Simulation summary

crystal & system & theory & remark & result \\
\hline
low-cristobalite SiO$_{2}$(101) carrying 4.9 single silanol (≡Si–OH) sites per nm² & etch step (*O)3SiF + H2O(g) → (*O)2SiF(OH) + *OH (H2O breaking the Si-O back bond; biaxially strained by -4%), A$_{cell}$ = 1.50 nm² & HSE06-D3(BJ)//r2SCAN+rVV10 with a CCSD(T) cluster correction & not checked against measurements & adsorption energy before reaction (negative if bound) -0.65 eV; reaction energy (from the separated reactants to the product) -0.19 eV \\
H-covered Ge(100)-(2×1) at 1 ML (one H per dimer atom) & reaction Ge-H* + WF6 → Ge-F* + WHF5 (ligand's swap with surface hydrogen), in-plane supercell area 1.28 nm² & HSE06-D3(BJ)//r2SCAN+rVV10 & not checked against measurements & adsorption energy before reaction (negative if bound) -0.41 eV; reaction energy (from the separated reactants to the separated products) 1.15 eV; reaction energy (from the separated reactants to the adsorbed products, before desorption) 0.31 eV; desorption energy of the gaseous product 0.85 eV \\
bare monoclinic WO3(001) & etch step *W + *OH + HF(g) → *W-F + H2O(g) (HF turning OH into H2O; once the site has reacted with 1 HF), 1.08 nm² cell & RPBE//r2SCAN+rVV10 & not checked against measurements & adsorption energy before reaction (negative if bound) -0.15 eV; reaction energy (from the separated reactants to the separated products) 1.35 eV; reaction energy (from the separated reactants to the separated products, at the best site found) -0.01 eV; reaction energy (from the separated reactants to the adsorbed products, before desorption) -0.10 eV \\
Si$_{0.5}$Ge$_{0.5}$(100) surface with every dimer capped by OH at Si and H at Ge, on alternating sides of the row & reaction O-H* + ZnEt2 → O-ZnEt* + C2H6 (first ligand exchange), in-plane supercell area 1.22 nm² & rev-vdW-DF2//r2SCAN+rVV10 & not checked against measurements; one random arrangement of the alloy & adsorption energy before reaction (negative if bound) -0.65 eV; reaction energy (from the separated reactants to the separated products) -1.36 eV; reaction energy (from the separated reactants to the adsorbed products, before desorption) -1.56 eV; desorption energy of the gaseous product 0.20 eV \\
hydroxylated rutile SnO$_{2}$(110) with 4.7 terminal and 4.7 bridging OH groups per nm² & reaction O-H* + TiCl4 → O-TiCl3* + HCl (first ligand exchange), in-plane supercell area 1.29 nm² & HSE06-D3(BJ)//r2SCAN+rVV10 & not checked against measurements; sensitive to the slab's thickness & adsorption energy before reaction (negative if bound) -1.23 eV; reaction energy (from the separated reactants to the separated products) -0.78 eV; reaction energy (from the separated reactants to the adsorbed products, before desorption) -0.75 eV \\
clean anatase TiO$_{2}$ (101) surface & reaction AlCl3 → AlCl2* + Cl* (dissociative adsorption), A$_{cell}$ = 1.16 nm² & r2SCAN+rVV10 & not checked against measurements & adsorption energy before reaction (negative if bound) -2.74 eV; reaction energy (from the separated reactants to the product) -2.65 eV; reaction energy (from the separated reactants to the product, at the best site found) -2.81 eV \\
otherwise clean (110)-oriented InP surface & reaction AsH2C(CH3)3(g) + Cl* → AsHC(CH3)3* + HCl(g) (exchange with a surface group; the molecule's H atom bonds to the surface group's Cl atom, and the rest of the molecule stays on the surface) at a surface In atom, co-adsorbed H on an adjacent P, slab supercell with 1.47 nm² surface area per side & RPBE//r2SCAN+rVV10 & not checked against measurements & adsorption energy before reaction (negative if bound) -0.21 eV; reaction energy (from the separated reactants to the separated products) 0.99 eV \\
bare α-Al2O3(0001) & ligand transfer O* + Hacnac → O-H* + acnac* (acnac = 4-iminopent-2-en-2-olate), which hands acnac to a top Al atom (originally bonded to 3 O), 1.37 nm² cell & r2SCAN+rVV10 & not checked against measurements & adsorption energy before reaction (negative if bound) -2.55 eV; reaction energy (from the separated reactants to the product) -2.93 eV; reaction energy (from the separated reactants to the product, in the surface's lowest form found) -3.15 eV \\
Si(100) 2×1 with both atoms of every dimer bearing one Cl & etch step Cl(g) → Cl (on its neighbour Si), with the surface's C-Si (the named bond) parted (the first reaction of Cl• near the C-Si dimer bond of (*Si)2(*SiCl)CCl; C in place of the reacting Si atom), 1.18 nm² slab cell & HSE06-D3(BJ)//r2SCAN+rVV10 & not checked against measurements; without the halogen atom's spin-orbit coupling & adsorption energy before reaction (negative if bound) -0.21 eV \\
pristine In$_{0.5}$Ga$_{0.5}$As(110) & etch step NF3(g) → F (on 1 In) + NF2 (on 1 As) (NF3 breaking its N-F bond), A$_{cell}$ = 1.46 nm² & RPBE//r2SCAN+rVV10 & not checked against measurements; the alloy is an ordered stand-in & adsorption energy before reaction (negative if bound) 0.19 eV; reaction energy (from the separated reactants to the product) -1.26 eV \\
InF$_{3}$(01$\bar{1}$2) & ligand transfer F* + HBr → Br* + HF, which hands Br to a top In atom (originally bonded to 6 F), 1.17 nm² slab cell & rev-vdW-DF2//r2SCAN+rVV10 & not checked against measurements & adsorption energy before reaction (negative if bound) -0.33 eV; reaction energy (from the separated reactants to the separated products) -0.54 eV; reaction energy (from the separated reactants to the adsorbed products, before desorption) -1.06 eV; desorption energy of the gaseous product 0.53 eV \\
LiF(100) & ligand transfer F* + Al(CH3)2(OCH3) → OCH3* + AlF(CH3)2, which hands OCH3 to a top Li atom (originally bonded to 5 F), 1.18 nm² slab cell & RPBE//r2SCAN+rVV10 & not checked against measurements & adsorption energy before reaction (negative if bound) -0.41 eV; reaction energy (from the separated reactants to the separated products) 0.62 eV; reaction energy (from the separated reactants to the adsorbed products, before desorption) 0.23 eV; desorption energy of the gaseous product 0.39 eV \\